## orthorhombic lead oxide (PbO) (space group Pmn2$_1$, #31), under biaxial strain of -0.8% in the (010) plane
DFT (LDA) results
computed band gap: 1.6 eV
measured: unstrained PbO (litharge (α, tetragonal), P4/nmm): band gap = 1.9 eV

## hexagonal Sc-Ti-Mo compound ScTi$_6$Mo (space group P$\bar{6}$m2, #187)
DFT-PBEsol results
energy of formation: 0.1 eV per atom

## CaCoO2 (space group P4/mmm), +1% uniaxial strain along [100]
rigid-ion Morse (force field) results
volume: 12 Å³ per atom

## monoclinic titanium vanadium oxide (TiVO$_4$) (space group Pc, #7), -1.5% uniaxial deformation along [010]
DFT-PBEsol results
longest distance from Ti to its first shell of neighbours: 2.117 Å
mean transverse strain: 0.573 %